Compound	Symmetry	System	Functional	Remark	Surface energy [J/m^2]
NbRh	P21/m	(010) facet, 9.1-Å-thick slab	optPBE-vdW	doubtful: it includes the strain energy of another functional's geometry	2.4
LaHf2Ir2	I4/mmm	(100) facet, 6.7-Å-thick slab	HSE06	doubtful: it includes the strain energy of another functional's geometry	1.7
ordered Zr0.5Ti0.5O2	P-421m	(100) facet, 9.4-Å-thick slab	MACE-MPA-0 (machine-learned potential)	-	0.7
La6CuSe5	C2/m	(010) facet, 6.4-Å-thick slab	PET-OMat-S (machine-learned potential)	-	0.8
Ti2VGe2	P4/mbm	(100) surface, 9.8 Å film	r2SCAN	-	2.2
BaScAu	P4/nmm	(100) surface, 12.0 Å film	HSE06	doubtful: it includes the strain energy of another functional's geometry	0.7
BaAgZn2	R-3m	(11-20) facet, 9.0-Å-thick slab	optB88-vdW	doubtful: it includes the strain energy of another functional's geometry	0.7
MgGa2	P63/mmc	(0001) facet, 13.6-Å-thick slab	HSE06	doubtful: it includes the strain energy of another functional's geometry	1.4
delta′-Ti2N	I41/amd	(101) surface, 3.7 Å film	r2SCAN+rVV10	doubtful: it includes the strain energy of another functional's geometry	2.8
InSeO3F	P-1	(010) facet, 12.4-Å-thick slab	r2SCAN	doubtful: it includes the strain energy of another functional's geometry	0.5
Hf2PtAu	P21/m	(100) facet, 10.2-Å-thick slab	r2SCAN	-	1.7
NiCu3	I4/mmm	(100) surface, 5.3 Å film	HISS	doubtful: it includes the strain energy of another functional's geometry	1.7
Pt2Au	P-3m1	(0001) facet, 20.9-Å-thick slab	EAM (force field)	-	1.6
HfTi5In6	Immm	(001) facet, 19.0-Å-thick slab	HSE06	doubtful: it includes the strain energy of another functional's geometry	1.5
SrPd2InSi	P4/nmm	(100) facet, 6.5-Å-thick slab	r2SCAN+SOC	-	0.9
Hf4NiGe4	C2/m	(110) facet, 6.9-Å-thick slab	HSE06	doubtful: it includes the strain energy of another functional's geometry	2.2
MgScGa	P-62m	(10-10) facet, 6.0-Å-thick slab	MACE-MPA-0 (machine-learned potential)	-	1.3
W3B2	P4/mbm	(101) facet, 5.6-Å-thick slab	r2SCAN	-	3.4
PdZn3	I4/mmm	(100) facet, 9.2-Å-thick slab	LDA	doubtful: it includes the strain energy of another functional's geometry	1.6
YMn4Si2	Cmmm	(100) facet, 9.6-Å-thick slab	HISS	doubtful: it includes the strain energy of another functional's geometry	2.5
MgY2Cu2	P4/mbm	(100) surface, 11.4 Å film	r2SCAN+SOC	-	1.3
WPt5Cu4	P4/mmm	(110) facet, 5.9-Å-thick slab	vdW-DF	doubtful: it includes the strain energy of another functional's geometry	1.9
Rb2PtH6	Fm-3m	(110) facet, 11.9-Å-thick slab	sX-LDA	doubtful: it includes the strain energy of another functional's geometry	0.2
BaHfWN4	P21/m	(100) facet, 10.8-Å-thick slab	PBEsol	-	1.1
AgSn5	Cmmm	(100) facet, 7.5-Å-thick slab	PBEsol	-	0.5
TaCoCuAl	P4mm	(110) facet, 9.9-Å-thick slab	MACE-MPA-0 (machine-learned potential)	-	1.8
Sr6Pt2Au	P-31m	(10-10) facet, 12.9-Å-thick slab	PBEsol	-	0.7
Pd7AlGe2	I4/mmm	(100) facet, 4.0-Å-thick slab	LDA	doubtful: it includes the strain energy of another functional's geometry	1.8
VGe2	I4/mmm	(100) surface, 9.7 Å film	PBEsol	-	2.0
Ti2PdN	R-3m	(11-20) facet, 7.3-Å-thick slab	HSE06	doubtful: it includes the strain energy of another functional's geometry	2.1
YPdGa2	Cmcm	(010) facet, 15.0-Å-thick slab	HSE06	doubtful: it includes the strain energy of another functional's geometry	1.2
HfPdNiAl	P-6m2	(11-20) facet, 4.1-Å-thick slab	LDA	doubtful: it includes the strain energy of another functional's geometry	2.3